{"compound": "ScZn3AlO6", "space_group": "R3m", "system": "-0.75% biaxial strain in the (11-20) plane", "method": "PBEsol", "volume [Å³/atom]": 11.1}